r²SCAN+rVV10 gives C4H10CaN8O6 in No. 2 a B/G of 2.59, a longitudinal wave speed cL of 5.03 km s⁻¹, a transverse sound velocity of 2.54 km s⁻¹, an average sound velocity of 2.85 km s⁻¹, a Debye temp. of 408 K and a κ_min of 1.3 W/mK.